* ZnGeNAs in P3m1, trigonal, under 2.5 GPa: DFT (PBE) volume 16.8 Å³ per atom
* C in R-3m, rhombohedral, biaxial ε∥ = -3%, (0001) plane: rev-vdW-DF2 lattice constant a 2.391 Å, lattice constant c 20.38 Å, density 2.371 g/cm³, mean distance to the nearest neighbour 1.381 Å, shortest distance from C to its first shell of neighbours 1.381 Å, longest distance from C to its first shell of neighbours 1.381 Å [expt.: unstrained C (fcc): density 3.515 g/cm³]